Within GGA-PBEsol, phi-AgIn$_2$ ((001) biaxial strain, ε = -2%) is found to have a minimum optical phonon frequency ω$_{min}$ at the Γ point (imaginary modes negative) of 52.98 cm^-1.
Within GGA-PBEsol, Y$_3$CuGa$_2$Al$_3$ (P$\bar{6}$2m, no. 189) is found to have a minimum optical phonon frequency ω$_{min}$ at the Γ point (imaginary modes negative) of 117.1 cm^-1, a phonon-limited basal-plane resistivity at room temperature of 40.69 μΩ cm, a phonon-limited electrical resistivity ρ$_c$ at room temperature of 55.74 μΩ cm, an electron-phonon coupling constant λ of 0.440 and a mean free path l$_e$ of conduction electrons at room temperature of 4.743 nm.